With r2SCAN, we obtain for rhodium on the tin site (RhSn) in orthorhombic SrSnO3 (strontium tin oxide) in No. 74 (12.5% Rh) a net spin moment of the cell of 1 μB and a largest spin moment on one atom of 0.603 μB. With N12, we obtain for iron on the silicon site (FeSi) in chalcopyrite cadmium silicon diarsenide (25% Fe) (remark: doubtful: the moment doesn't fit the electron count, so bands are partly filled on this k-mesh) a net spin moment of the cell of 2.209 μB and a largest spin moment on one atom of 2.102 μB. Calculations on oxygen on the hydrogen site (OH) (site 1 of 2) in rhombohedral CsMgH3 in No. 166 (3.7% O) with PBEsol+SOC (remark: doubtful: the moment doesn't fit the electron count, so bands are partly filled on this k-mesh) yield a net spin moment of the cell of 0.861 μB, a largest spin moment on one atom of 0.189 μB and a largest orbital moment on one atom, in size of 0.003 μB. Calculations on titanium on the vanadium site (Ti_V) in m-lanthanum orthovanadate (1 in 4) with r²SCAN+D3(BJ)-ATM yield a net spin moment of the cell of 1 μB and a largest spin moment on one atom of 0.618 μB.